{"compound": "low-density a-InGaZnO4 model with ρ = 4.75 g·cm⁻³", "system": "Zn atom (bonded to 4 O; 3.60 Å from the defect) at an O vacancy (charge +2; the missing O was bonded to 3 In and 1 Ga; nearest metals In at 2.0 Å, In at 2.2 Å, Ga at 2.4 Å, In at 2.8 Å and Zn at 3.6 Å)", "method": "LAK on r2SCAN geometries", "remark": "such values missed their lab check; a learned potential made the glass; includes a lasting rearrangement of the glass", "⁶⁷Zn quadrupole coupling C_Q (eQV_zz/h) [MHz]": -16.9}
{"compound": "non-crystalline Ga-Zn oxide of metal composition Ga:Zn = 1:5", "system": "O atom (neighbours Ga at 1.97 Å (which has 4 O), Zn at 1.98 Å (3 O), Zn at 1.99 Å (4 O), Zn at 2.09 Å (3 O); 2.62 Å from the defect) at an O vacancy holding one H (charge +1; as H on metal; the missing O was bonded to 1 Ga and 3 Zn; nearest metals Ga at 1.8 Å, Zn at 2.0 Å, Zn at 2.5 Å, Zn at 2.7 Å and Ga at 3.2 Å)", "method": "r2SCAN meta-GGA", "remark": "such values missed their lab check; a learned potential made the glass", "C_Q (e²qQ/h) of ¹⁷O [MHz]": 3.36, "quadrupole asymmetry parameter η": 0.50}
{"compound": "interstitial Ir in amorphous Y2O3", "system": "charge 0 e, most stable site in each amorphous cell, cell-averaged", "method": "r2SCAN meta-GGA", "remark": "this method missed its lab check; a learned potential made the glass", "nearest-neighbor distance of Ir [angstrom]": 1.94}
{"compound": "β-Si3N4(0001) surface terminated with 6.0 NH2 and 6.0 NH per nm²", "system": "band of the antisymmetric Si-O stretch of O bonded to C and Si (one mode per cell) at the reacting site after the step N-H* + SiPh(OMe)3 → N-SiPh(OMe)2* + MeOH, 1.5 nm² supercell", "method": "DFT (PBEsol)", "remark": "not checked against measurements; the product may have lower forms", "integrated IR absorption intensity per cell, polarised along the surface normal [km/mol]": 11}
{"compound": "HfB2", "space_group": "P6/mmm", "system": "Mo migration by the interstitial mechanism", "method": "r2SCAN meta-GGA", "q_Bader(Mo) at the transition state [e]": -0.04, "magnetic moment of Mo at the transition state [Bohr magnetons]": 0, "V_rel (saddle point) [Å^3]": 27.8, "d_min(Mo-B) at the TS [angstrom]": 1.98, "d_min(Mo-Hf) at the TS [angstrom]": 2.10}
{"compound": "non-crystalline Ga-Zn oxide of metal composition Ga:Zn = 2:1", "system": "O atom (bonded to 3 Ga; 3.24 Å from the defect) at an O vacancy holding one H (charge -1; as H on metal; the missing O was bonded to 2 Ga and 2 Zn; nearest metals Ga at 1.6 Å, Ga at 2.1 Å, Zn at 2.4 Å, Zn at 3.3 Å and Zn at 3.4 Å)", "method": "LAK on r2SCAN geometries", "remark": "such values missed their lab check; a learned potential made the glass; metals trap two of the electrons; includes a lasting rearrangement of the glass", "C_Q (e²qQ/h) of ¹⁷O [MHz]": 5.98}
{"compound": "a 3-atom Nb cluster on Si(100)-(2×1), with one H on each dimer atom", "system": "lowest form found, including any reaction with the surface", "method": "DFT (PBEsol)", "remark": "the same calculation in r2SCAN+rVV10 missed its lab check; an atom lies within the surface; it reacts with the surface, and a lower structure may well be missing", "excess energy per atom relative to the bulk metal [eV]": 1.27}
{"compound": "the aqueous cleavage of the Ge-O bond of Ge(OH)3-OGe(OH)3 (a cluster model of GeO2) by HF", "system": "2 further explicit waters, etchant at 1 mol/L, associative path", "method": "ωB97M-V/SMD//B3LYP-D4", "remark": "this method missed its lab check; the vibrations don't confirm a saddle", "Gibbs energy ΔG of the Ge–O bond-breaking transition state TS3 at 25 °C referenced to infinitely separated reactants [kJ mol⁻¹]": 20.2}
{"compound": "cation-codoped polar orthorhombic HfO2 containing Ca (6.25% of cation sites) and W (6.25% of cation sites)", "system": "cell and ions relaxed to zero stress, single Hf28Ca2W2O64 SQS cell", "method": "DFT-LDA", "remark": "not checked against measurements", "calculated bandgap (counting any defect levels) [eV]": 2.50}
{"compound": "zinc orthostannate (Zn2SnO4)", "space_group": "P4122", "system": "Ir-for-Sn substitution (Ir_Sn)", "method": "DD-RSH-CAM", "nearest-neighbour Ir–O distance, charge state -1 [angstrom]": 2.05, "iridium displacement from the lattice site in the -1 charge state [angstrom]": 0.06}
{"compound": "hydroxylated MgO(111), with 13.1 bridging OH per nm²", "system": "surface O atom (bonded to 3 Mg, and to Mg of the adsorbate; level with the adsorbate-free surface's top heavy atom) beside the adsorbed product of the step O-Mg(C5H5)* + O3 → O-Mg(C5H5O3)* (earlier: MgCp2 binds at O-H and loses Cp as CpH), coverage 1.09 per nm²", "method": "r2SCAN+rVV10", "remark": "the product may have lower forms", "length of the shortest oxygen–magnesium bond [angstrom]": 1.99, "longest O–Mg bond length [angstrom]": 2.00, "r(O_surf–Mg_ads) [angstrom]": 1.87}
{"compound": "monolayer of MoS2, then modified (S replaced by Cl: 1.4 per nm²)", "system": "recoil ejection of Cl from the surface, kick along the outward normal to the Cl atom, which has 3 Cl-Mo bonds to the surface and is outermost, 1.40 nm² cell at 0 K, one trajectory after a recoil of 3.066 eV", "method": "r2SCAN molecular dynamics", "remark": "the fragment may still share charge with the slab where its flight was stopped", "site-projected magnetic moment of the Cl (atomic spheres) at 14.46 fs [Bohr magnetons]": 0.00, "site-projected magnetic moment of the Cl (atomic spheres) at 27.32 fs [Bohr magnetons]": 0.08, "site-projected magnetic moment of the Cl (atomic spheres) at 44.92 fs [Bohr magnetons]": 0.08, "site-projected magnetic moment of the Cl (atomic spheres) at 65.51 fs [Bohr magnetons]": 0.13, "site-projected magnetic moment of the Cl (atomic spheres) at 85.65 fs [Bohr magnetons]": 0.25, "site-projected magnetic moment of the Cl (atomic spheres) at 115.37 fs [Bohr magnetons]": 0.37}
{"compound": "non-crystalline In-Ga oxide of metal composition In:Ga = 2:1", "system": "O atom (neighbours Ga at 1.89 Å (which has 6 O), In at 2.23 Å (6 O), In at 2.26 Å (6 O), In at 2.28 Å (4 O); 3.51 Å from the defect) at an O vacancy (charge 0; the missing O was bonded to 2 In and 2 Ga; nearest metals In at 1.7 Å, Ga at 1.7 Å, In at 2.1 Å, Ga at 2.9 Å and Ga at 3.6 Å), spectral broadening 1 eV, measured ZnO peak used as the energy calibration standard", "method": "r2SCAN with half a core hole", "remark": "not checked against measurements; a learned potential made the glass; includes a lasting rearrangement of the glass", "σ_peak (O K-edge absorption, 1st of 3 peaks) [Mb]": 1.27, "O K-edge absorption cross section at the 2nd of 3 peaks [Mb]": 0.84, "O K-edge XANES peak cross-section (peak 3 of 3) [Mb]": 1.01}
{"compound": "non-crystalline In-Ga oxide of metal composition In:Ga = 1:2", "system": "Ga atom (bonded to 5 O at 1.87 to 2.05 Å), defect-free, melt-quenched sample 7", "method": "LAK on r2SCAN geometries", "remark": "such values missed their lab check; a learned potential made the glass", "⁷¹Ga NMR quadrupolar coupling parameter C_Q [MHz]": -7.2}
{"compound": "nitrogen interstitial close to the amorphous HfO2/amorphous InGaZn4O7 interface", "system": "0.6 Å into the amorphous HfO2 from interface 2, bonded to 3 O at charge +5, bonded to 1 Hf + 1 In + 1 O + 1 Zn at charge -1", "method": "HSE06 hybrid DFT", "remark": "one site in one model; includes a wider rearrangement of the stack; not converged with the cell's size; its depth differs with its charge; this method missed its lab check", "effective correlation energy U (negative for negative-U behavior), charge state +4 [eV]": 0.24, "effective correlation energy U (negative for negative-U behavior), charge state +3 [eV]": 0.67, "effective correlation energy U (negative for negative-U behavior), charge state +2 [eV]": 0.39}
{"compound": "SiO2 on polar-face GaN", "system": "N atom (bonded to 4 Ga at 1.86 to 1.95 Å; 1.9 Å from the defect's centre; 1.6 Å into the GaN from the interface at the Ga face (0001) of GaN) at a Ga dangling bond (backed by three N) (charge +1; 1.1 Å into the GaN from the interface at the Ga face (0001) of GaN) in a stack", "method": "r2SCAN ΔSCF on HSE06 geometries", "remark": "atoms' shifts narrowly missed their lab check; one small model of the interface", "N 1s binding energy shift referenced to the average in the interior of defect-free GaN [eV]": 0.48}
{"compound": "hexagonal lanthana", "space_group": "P-3m1", "system": "defect pair of a La vacancy and H at an interstitial site (V_La–H_i), charge -2, C1 but nearly Cs symmetry, local vibrational mode: the 2nd highest of 3, a bend or wag of H across its bond to O", "method": "RPBE at r2SCAN's lattice", "harm. freq. [cm^-1]": 626}
{"compound": "elementary step CH3NCH2* + * → CH3NCH* + H* on Ni2Al3(10-11) with Al termination", "method": "optB88-vdW//rev-vdW-DF2", "remark": "the same calculation in rev-vdW-DF2 missed its lab check", "reaction barrier measured from the adsorbed reactant [eV]": 0.68, "transition-state energy referenced to the vapour-phase reactant [eV]": -1.91}
{"compound": "reaction Ti(N(CH3)2)2Cl2* + H* → Ti(N(CH3)2)Cl2* + HN(CH3)2* on Si/Ti-terminated Ti5Si3(0001)", "method": "rev-vdW-DF2", "remark": "the program warned about an electronic state; the barrier may be far too high, as the path may not begin at the reactant's lowest pose", "d(Ti–N) at the transition state for the bond being cleaved [angstrom]": 3.65, "forming N-H bond distance at the TS [angstrom]": 1.31, "ν‡ (magnitude of the imaginary frequency, fixed slab) [cm^-1]": 1146, "q_Bader(ads) at the TS [e]": -0.78, "change in forward activation energy on including zero-point energy [eV]": -0.11}
{"compound": "tetragonal (P42/nmc) HfO2 with Y on 6.25% of the cation sites and compensating vacancies on 1.56% of the O sites", "system": "clamped to the polar phase's (111) plane at -3% biaxial strain, in its own lowest orientation, one quasi-random Hf30Y2O63 cell", "method": "DFT-LDA", "remark": "the same calculation in r2SCAN+rVV10 missed its lab check; the tetragonal cell is distorted, and is tetragonal only on average", "ΔE relative to the polar Pca2_1 film [meV per formula unit]": -25.8}
{"compound": "a shorted capacitor of polar (Pca21) ZrO2 (001) between W(110) electrodes", "system": "8 cation planes thick, bcc W strained to fit the film, abrupt single-domain model, polarization counted from cubic fluorite, with 1/2 O removed and 1/2 F added for each outermost cation at its top interface, polarized away from the top interface", "method": "PBEsol on r2SCAN+rVV10 geometries", "remark": "not checked against measurements", "out-of-plane electric field E_film (negative if opposed to the polarization P) [MV/cm]": 2.8}
{"compound": "zinc telluride (ZnTe)", "space_group": "F-43m", "system": "defect pair of an Al-for-Zn substitution and H at an interstitial site (Al_Zn–H_i), charge 0, C3v symmetry, local vibrational mode: the 3rd highest of 3, 2-fold degenerate", "method": "HSE06 at r2SCAN's lattice", "harmonic vibrational frequency (64-site supercell, single k-point) [cm^-1]": 320}
{"compound": "CuAl2", "space_group": "I4/mcm", "system": "free-standing 1.1 nm thick (100) film, 11 atomic layers, both faces Al-terminated and cut 1.09 Å above the next Al layer, with 3.5 N atoms/nm² adsorbed in an ordered layer on the top face, 300 K, current along [001]", "method": "r2SCAN meta-GGA", "remark": "not checked against measurements; partly reconstructed from the ideal cut", "ballistic conductance per width G/W at -0.2 eV relative to the Fermi level [G₀/nm]": 9.02, "ballistic conductance per width G/W at -0.1 eV relative to the Fermi level [G₀/nm]": 8.81, "ballistic conductance per width G/W at +0.1 eV relative to the Fermi level [G₀/nm]": 7.33, "ballistic conductance per width G/W at +0.2 eV relative to the Fermi level [G₀/nm]": 7.83}
{"compound": "Al substituting for Ti at the (101) twin boundary in C54 TiSi2", "system": "1.24 solute atoms per nm², with a the shortest axis and c the longest", "method": "RPBE", "remark": "not checked against measurements", "energy of segregation from the same kind of site in bulk TiSi2 to the most stable site (negative if bound) [eV]": -0.22}